{"formula": "clean m-HfO2(001)", "case": "surface Hf atom (bonded to 6 O, and to S of the adsorbate; 1.0 Å below the adsorbate-free surface's top heavy atom) beside reacted EtSH (split into C2H5S (on Hf) and H (on O)), adsorbed at an areal density of 0.95/nm²", "xc": "HSE06 ΔSCF on r2SCAN+rVV10 geometries", "remark": "its lab check passed, but had no case like this; the surface is metastable, as it has a lower form; its calibration, in a metal, may not carry over; other products may be lower; less sure for a transition metal in a compound", "Hf 4f7/2 binding energy (referenced to the vacuum level of the adsorbate-free surface, calibrated to one measured line) [eV]": 22.26}